Crystal	Symmetry	System	measured	Theory	Remark	Result
LaS	Fm-3m	on the lattice of LaSe	unstrained LaS (NaCl type, Fm-3m): Debye temperature 276 K (calorimetric, from specific heat at helium temperatures)	DFT-PBE	-	single-crystal elastic constant C44 19.23 GPa; VRH Poisson's ratio 0.256; speed of sound (longitudinal, polycrystalline) 4.117 km/s; isotropic aggregate VS 2.357 km/s; Debye temperature ΘD from the average sound velocity 254.7 K
RbGeBrI₂	Cm	+3.6% uniaxial strain along [001], other dimensions held	-	PET-OMat-S (machine-learned potential)	-	minimum optical phonon frequency ω_min at the Γ point (imaginary modes negative) 10.48 cm-1
MoTe2	-	sheet, -0.5% biaxial strain in its plane	-	MACE-MPA-0 (machine-learned potential)	-	strain energy 0.719 meV atom⁻¹; avg. in-plane σ2D (tension > 0) -0.635 N/m
IrCoNi₆Si₈	Pm	-	-	MACE-MPA-0 (machine-learned potential)	-	minimum optical phonon frequency ω_min at the Γ point (imaginary modes negative) 88.22 cm-1
AuInSe₂	P3m1	-	-	DFT-PBE	-	bulk modulus 32 GPa
InGa₂P₃	I-4m2	-2.4% uniaxial strain along [100]	-	DFT-PBEsol	-	minimum optical phonon frequency ω_min at the Γ point (imaginary modes negative) 70.18 cm-1
ordered Ge₀.₅Si₀.₅O₂	F-43m	-	-	DFT-PBEsol	doubtful	hole eff. mass (directional harmonic avg.) 1.695 m₀
Na₆MgO₄	P6₃mc	-	-	DFT-PBE	-	theoretical density 2.491 g/cm³; average nearest-neighbor distance ⟨dNN⟩ 2.188 angstrom; cell parameter a 7.669 angstrom; lattice parameter c 5.921 angstrom; average distance from the Na site to the atoms in its nearest-neighbour shell 2.367 angstrom
CrSi₂	Fm-3m	-	-	WC	-	mean density of states in a window of roughly ±0.2 eV centred on EF 0.892 states/eV per atom; Fermi velocity averaged over the Fermi surface 3.869 10⁵ m/s; spin polarisation in the vicinity of the Fermi level -14.11 %; maximum local spin moment 1.973 Bohr magnetons; total energy with respect to the P6422 structure 573.0 meV atom⁻¹
TaNb₃S₄Se₄	P3m1	-	-	rev-vdW-DF2	-	calculated band gap 0.00 eV
CoNi3Al4	R-3m	-1.5% biaxial strain in the (0001) plane	-	DFT-PBEsol	-	average volume per atom 11.4 Å³ per atom
VOS	Pmn2₁	on the lattice of TaOS	-	vdW-DF	-	mean density of states in a window of roughly ±0.2 eV centred on EF 0.318 states/eV per atom; spin polarisation in the vicinity of the Fermi level 97.64 %; maximum local spin moment 1.157 Bohr magnetons
Cs₂Pb₂Cl₃I₃	P-4m2	-	-	DFT (LDA)	doubtful: it includes the strain energy of another functional's geometry	formation enthalpy -1.38 eV atom⁻¹
SmTiO₂S	P4/mmm	on the lattice of LaTiO2S	-	DFT-PBE	-	calculated band gap 0.00 eV
RuPdNi2Ge4	Pm	-	-	DFT-PBEsol	-	cell parameter a 5.673 angstrom; b-axis length 3.227 angstrom; lattice parameter c 6.207 angstrom; theoretical density 8.992 g/cm³; average nearest-neighbor distance ⟨dNN⟩ 2.398 angstrom; angle β between the conventional lattice vectors a and c 90.20 degrees
Hf₅SiN₈	R-3m	at 10 GPa	-	HSE06@PBE	-	calculated direct gap Eg,dir 2.391 eV